optB88-vdW on rev-vdW-DF2 geometries run on clean Cu(111), ordered monolayer of the phosphonic acid C8H19O3P (R-PO(OH)2 → RPO3H* + ½ H2, R = octyl), molecules packed at 5.21 per nm², 2 to a cell (remark: this kind of calculation missed its lab check; such changes were mostly too negative; noisy by about 0.05 eV) finished: coating-induced work function change = -1.23 eV